First-principles data

r2SCAN+rVV10 gives a slab model of the monoclinic Hf0.5Zr0.5O2 (-111) surface (P21/c, free-standing, 5 cation layers) (Hf and Zr on alternating planes, each surface covered with 1 HF per 44 Å² cell) (remark: not checked against measurements; sensitive to the arrangement of H) a mean bond length of F bound to 1 cation (at the face with the higher vacuum level) of 2.03 Å, a mean Bader charge of F bound to 1 cation (at the face with the higher vacuum level) of -0.78 e, a ⟨dM–O⟩ for μ_3-O at the higher-E_vac surface of 2.13 Å, an avg. O Bader charge (bound to 3 cations, higher-E_vac face) of -1.32 e, a ⟨dM–O⟩ for μ_4-O at the higher-E_vac surface of 2.18 Å and an avg. O Bader charge (bound to 4 cations, higher-E_vac face) of -1.35 e.

r2SCAN+rVV10 gives a free-standing (011) film of 8 cation layers cut from polar orthorhombic (Pca21) HfO2 (polar axis c, with 1 × (O replaced by 2 F) on each face per 37 Å² cell) (remark: not checked against measurements; it may have no barrier to the lower form; only metastable) a mean bond length of F bound to 1 cation (at the polarization's positive face) of 1.91 Å, a mean Bader charge of F bound to 1 cation (at the polarization's positive face) of -0.70 e, a mean bond length of fluorine with 2 cation neighbours on the positively polarised face of 2.16 Å, an avg. Bader charge of F (CN = 2, +P surface) of -0.79 e, a mean bond length of oxygen with 3 cation neighbours on the positively polarised face of 2.10 Å and an avg. Bader charge of O (CN = 3, +P surface) of -1.29 e.